Simulation summary

Task: estimate the r2SCAN result for a Na–H defect pair (Na_Cu–H_i) in copper oxide (Cu2O) (Pn-3m) (charge +1, C1 symmetry, local vibrational mode: the highest of 6, mainly a stretch of O-H) (remark: the structure may be metastable in r2SCAN).
Answer: Δω_harm (H→D at the defect) -915.7 1/cm, harmonic H/D frequency ratio with the defect's H replaced by D 1.373 and ¹⁶O → ¹⁸O isotope shift of the harmonic frequency for an O atom 0.98 Å from the defect H atom -11.1 1/cm

Q: What does r²SCAN molecular dynamics give for the recoil ejection of TiO2 from the surface of TiN(100) with 2 O substituted for each N at 1.4 per nm², from the bare surface (E_kick = 13.15 eV away from the surface along its normal, on TiO2 as a whole incl. bridging ligands, single run, 4 Ti-N and 4 O-Ti anchoring bonds, Ti 1.65 Å below the topmost atom, 0.71 nm² cell, 0 K)?
A: The normal kinetic energy of TiO2 at 97.62 fs is 1.85 eV, the normal kinetic energy of TiO2 at 122.35 fs is 1.48 eV and the normal kinetic energy of TiO2 at 151.57 fs is 1.25 eV.

Q: What does PBEsol give for diffusion of the Si self-interstitial along the coincidence interface of tetragonal MoSi2(110) with TiN(001) (coincidence-site match of 6:12 surface cells, θ = 1.7°, TiN strain 2.7%, -3.8%) (remark: the same calculation in r2SCAN missed its lab check; an idealized interface)?
A: The defect segregation energy, E_seg, from the MoSi2 bulk to the boundary (negative for attraction) is -3.61 eV.

Task: estimate the HSE06 on r²SCAN geometries result for a Ga atom (bonded to 4 O; 3.63 Å from the defect) at interstitial H (charge -1; as a hydroxyl; nearest metals Ga at 2.4 Å, In at 2.7 Å, Ga at 2.8 Å, Ga at 3.1 Å and Ga at 3.2 Å) in amorphous indium gallium oxide with an atomic In:Ga ratio of 1:2 (remark: such values missed their lab check; a learned potential made the glass; metals trap two of the electrons, and in HSE06 such forms are almost never as stable as charge +1; includes a lasting rearrangement of the glass).
Answer: C_Q(⁷¹Ga) -20.8 MHz

Q: What does r²SCAN-D4/SMD//B3LYP-D4 give for the aqueous oxidation of the Si-Si bond of SiF3-SiF3 (a cluster model of silicon) by peracetic acid (reactants plus 3 explicit H2O, etchant conc. 1 M, multistep oxidative route) (remark: this method missed its lab check; no saddle was found, so a constrained structure stands in for it)?
A: The Gibbs free energy of TS4 (Si–O cleavage and H transfer) relative to the separated reactants at 25 °C is -13.2 kJ mol⁻¹.

Task: estimate the transition-state theory on r²SCAN+rVV10 result for the reaction ZnEt* → Zn* + Et* (further dissociation; following ZnEt2 → ZnEt* + Et*; the grafted Zn is bonded to three Cu of the surface) on adsorbate-free Cu(111) (0.88 nm² simulation cell) (remark: not checked against measurements; other bonds change too).
Answer: log10 k (k in s⁻¹) at 100 °C -0.2, log10 k (k in s⁻¹) at 200 °C 2.4, log10 k (k in s⁻¹) at 300 °C 4.1 and log10 k (k in s⁻¹) at 400 °C 5.4

Q: What does r²SCAN molecular dynamics give for one impact of a neutral 25 eV Kr atom on initially bare Si(100), with buckled dimers (p(2×2)), after adding 13.5 F per nm² (incident along the normal, aimed at a point 0.1 Å from the highest Si atom, on a line that passes 1.30 Å from F 0.8 Å above the top and 1.50 Å from F 0.6 Å above the top, slab at 0 K) (remark: one trajectory, not a mean)?
A: The nearest approach of the impinging particle to any fluorine atom is 2.00 angstrom, the nearest approach of the impinging particle to any silicon atom is 1.75 angstrom, the maximum recoil energy of any Si target atom is 7.07 eV and the maximum recoil energy of any F target atom is 3.29 eV.

Task: estimate the harmonic transition-state theory on RPBE//rev-vdW-DF2 result for the reaction Hf(NH2)Cp2Cl2* → Hf(HCl)Cp2(NH)Cl* on Hf/N-terminated HfN(100) (remark: an adsorbate's ring lies on the surface, and has nearly left its metal; the path's real top is probably higher; only an estimate, as no saddle converged).
Answer: log10(kf/s⁻¹) at 200 °C -13.3, log10(kf/s⁻¹) at 300 °C -8.7, log10(kf/s⁻¹) at 400 °C -5.5 and log10(k_−1/s⁻¹), reverse step, T = 300 °C 5.6